Simulation summary

compound & system & functional & remark & Gibbs energy of reaction at 25 °C [kJ/mol] \\
\hline
transformation of S(O)$_{2}$(OH)(OOH) plus Si(OH)(GeH$_{3}$)$_{3}$ into H$_{2}$SO$_{4}$ plus Si(OH)(GeH$_{3}$)$_{2}$(OGeH$_{3}$) under aqueous conditions & undissociated molecules at 1 mol/L in pure water, no explicit solvent & r2SCAN-D4/SMD//B3LYP-D4 & checked against only a few measurements & -449.5 \\
transformation of S(O)$_{2}$(OH)(OOH) plus SiH(GeH$_{3}$)$_{3}$ into H$_{2}$SO$_{4}$ plus Si(OH)(GeH$_{3}$)$_{3}$ under aqueous conditions & undissociated molecules at 1 mol/L in pure water, no explicit solvent & PBE0-D3(BJ)/SMD//B3LYP-D4 & checked against only a few measurements & -412.2 \\
aqueous-phase reaction CH$_{3}$C(O)OOH + Si(OH)$_{3}$(Si(GeH$_{3}$)$_{2}$(SiH$_{3}$)) -> CH$_{3}$COOH + Si(OH)$_{3}$(OSi(GeH$_{3}$)$_{2}$(SiH$_{3}$)) & undissociated molecules at 1 mol/L in pure water, no explicit solvent & DLPNO-CCSD(T)/CBS//B3LYP-D4 plus ωB97M-V/SMD solvation & checked against only a few measurements & -523.0 \\
aqueous reaction H3PO4 + Sc(OH)2(NHScF2(H2O))(H2O) → ScF2(OP(O)(OH)2)(H2O) + Sc(OH)2(NH2)(H2O) & undissociated molecules at 1 mol/L in pure water, no explicit solvent & ωB97M-V/C-PCM//B3LYP-D4 & checked against only a few measurements & -89.8 \\